DFT results

Calculations on tetragonal Cu₂KAs₄ (I4/mmm) with r2SCAN yield a ΔEf of -0.19 eV atom⁻¹. Calculations on LiZnAuS2 (Pccm) with r2SCAN+rVV10 yield a ΔEf of -0.74 eV atom⁻¹. Calculations on hexagonal LiCl (lithium chloride) (P6₃mc) with r2SCAN0 yield a ΔEf of -2.11 eV atom⁻¹. As measured, LiCl (cubic, Fm-3m) has a formation enthalpy of -408 kJ/mol, or -2.11 eV/atom. With PBE, we obtain for triclinic Lu₄S₃Cl₆ (P1) a ΔEf of -2.17 eV atom⁻¹. Calculations on PbMn2GeO6 (R3) with r2SCAN+rVV10 yield a ΔEf of -1.80 eV atom⁻¹. Calculations on monoclinic BiLaSb₄ (P2₁/m) with r2SCAN yield a ΔEf of -0.50 eV atom⁻¹. With r2SCAN+rVV10, we obtain for rhombohedral K2Sn2O3 (R-3m) a ΔEf of -1.63 eV atom⁻¹. Calculations on hexagonal TiRaO₃ (P6₃mc) with r2SCAN yield a ΔEf of -3.21 eV atom⁻¹. With PBE, we obtain for tetragonal Zr₂GaAsS₂ (P-4m2) a ΔEf of -1.21 eV atom⁻¹. With r2SCAN, we obtain for Cd2Al2Te5 (Imm2) a ΔEf of -0.54 eV atom⁻¹. Calculations on WNiP2 (P63/mmc) with PBE yield a ΔEf of -0.49 eV atom⁻¹. Calculations on monoclinic K₂FeSO₄F₂ (P2₁/m) with r2SCAN+U yield a ΔEf of -2.24 eV atom⁻¹. With r2SCAN+U, we obtain for tetragonal Ce₂LaCsBr₁₀ (I4/mmm) a ΔEf of -2.22 eV atom⁻¹. Calculations on CaNi2O4 (P21/m) with r2SCAN+U yield a ΔEf of -1.66 eV atom⁻¹. With r2SCAN, we obtain for tetragonal GaLaSi (I4₁md) a ΔEf of -0.81 eV atom⁻¹. With r2SCAN, we obtain for Ca2MgNi7B2 (R3m) a ΔEf of -0.08 eV atom⁻¹. Calculations on tetragonal Ni₂SrP₄ (I4/mmm) with r2SCAN yield a ΔEf of -0.73 eV atom⁻¹. With r2SCAN, we obtain for cubic SnNi₄Gd (F-43m) a ΔEf of -0.30 eV atom⁻¹. Calculations on tetragonal TlLi₅S₄ (P-4m2) with r2SCAN yield a ΔEf of -1.14 eV atom⁻¹. With PBE, we obtain for ReB (Pmma) a ΔEf of 0.00 eV atom⁻¹. Calculations on orthorhombic ordered Rb₀.₂K₀.₈Cl (Pmmn) with r2SCAN+rVV10 yield a ΔEf of -2.25 eV atom⁻¹. Calculations on orthorhombic MnBeO₂ (Pna2₁) with HSE06 yield a ΔEf of -2.34 eV atom⁻¹. With PBE, we obtain for MgNiMnF6 (Cm) a ΔEf of -2.51 eV atom⁻¹. Calculations on CuCl2 (I-42d) with r2SCAN yield a ΔEf of -0.66 eV atom⁻¹. As measured, CuCl2 (C2/m) has a formation enthalpy of -220.1 kJ/mol (298 K). Calculations on monoclinic PdKI₃ (P2/m) with r2SCAN+rVV10 yield a ΔEf of -0.77 eV atom⁻¹. Calculations on hexagonal Ni₃Co₂Th (P6/mmm) with r2SCAN yield a ΔEf of -0.17 eV atom⁻¹. Calculations on triclinic MnVO₇As (P1) with r2SCAN+U yield a ΔEf of -1.79 eV atom⁻¹. Calculations on VOs (Pm-3m) (no spin) with r2SCAN yield a ΔEf of -0.30 eV atom⁻¹. Calculations on orthorhombic GdCs₅S₄ (I222) with PBE yield a ΔEf of -1.30 eV atom⁻¹. With r2SCAN+U, we obtain for LiVWCl6 (P312) a ΔEf of -1.43 eV atom⁻¹. With PBE, we obtain for monoclinic Hf₅Sc₂O₁₃ (C2/m) a ΔEf of -3.44 eV atom⁻¹. Calculations on hexagonal Li₃HS (P6₃/mmc) with PBE yield a ΔEf of -0.93 eV atom⁻¹.